Q: What does DFT (PBEsol) give for monoclinic La2Sc4P2S in Cm, no. 8?
A: The computed energy band gap is 0.00 eV.

Q: What does MS-B86bl give for cubic Cs2ZrI6 in Fm-3m, no. 225 (in the Cs2UI6 lattice)?
A: The computed energy band gap is 2.32 eV.

Q: What does TASK give for triclinic C32H22Br2O2 in P-1, no. 2?
A: The computed energy band gap is 3.33 eV.

Task: estimate the HSE06+D3(BJ) result for monoclinic Ga2As2Se3Te3 in P2/m, no. 10 (in the Ga2Sb2Se3Te3 lattice).
Answer: computed energy band gap 0.00 eV

Task: estimate the r2SCAN meta-GGA result for La3Cu4Ge4 in I-43m.
Answer: computed energy band gap 0.00 eV

Q: What does DFT-LDA give for monoclinic Mg8Pt4Pd2ZnIn in P2/m, no. 10?
A: The computed energy band gap is 0.00 eV.

Task: estimate the HSE06 hybrid DFT result for AgCuZnGeTe4 in I-4 (-2% biaxial strain in the (001) plane) (remark: doubtful).
Answer: computed energy band gap 0.37 eV

Task: estimate the r2SCAN meta-GGA result for monoclinic Co2Hf3Ge4 in C2/m, no. 12.
Answer: computed energy band gap 0.00 eV